Computed values

Cu4AgAl5 (space group P4/mmm)
functional: DFT-PBEsol
bulk elastic modulus: 120 GPa

CdHgZn2S4 (space group Amm2, no. 38)
functional: DFT-PBEsol
bulk elastic modulus: 69 GPa

Ti2PtAuIn2 (space group P-6m2, no. 187)
functional: DFT-HSE06
bulk elastic modulus: 132 GPa

Cu3In2ScO6 (space group C2/m, no. 12)
functional: PET-OMat-S (machine-learned potential)
bulk elastic modulus: 123 GPa

Hg3MgSSe3 (space group Pm, no. 6)
functional: PET-OMat-S (machine-learned potential)
bulk elastic modulus: 44 GPa

YAgS2 (space group P2/m, no. 10)
functional: DFT-PBEsol
bulk elastic modulus: 62 GPa

Mo2SiGe3 (space group Amm2, no. 38)
functional: DFT-HSE06
bulk elastic modulus: 198 GPa

Ru4PtNi (space group Cmmm, no. 65)
functional: DFT-r2SCAN
bulk elastic modulus: 289 GPa

Al7P4As2Sb (space group R3m)
functional: DFT-PBEsol
bulk elastic modulus: 75 GPa

YSO (space group Cmce)
functional: PET-MAD-S 1.6+D3(BJ) (machine-learned potential)
bulk elastic modulus: 106 GPa

YCu2Sn (space group Fm-3m, no. 225)
functional: PET-MAD-S 1.6 (machine-learned potential)
bulk elastic modulus: 81 GPa

ZrZnAg (space group P4/nmm, no. 129)
functional: MACE-MPA-0 (machine-learned potential)
bulk elastic modulus: 86 GPa